When a surface Hf atom (bonded to 5 O, and to O of the adsorbate; 1.5 Å below the adsorbate-free surface's top heavy atom) beside intact adsorbed butanal on hydroxylated monoclinic HfO2(-111), with 2.3 terminal OH and 2.3 bridging OH per nm² (coverage 0.76 per nm²) is calculated with r2SCAN+rVV10 (remark: a bond of the surface opens), the shortest bond length Hf-O is 2.07 Å, the longest bond length Hf-O is 2.15 Å and the bond length Hf-O (to the adsorbate) is 2.02 Å.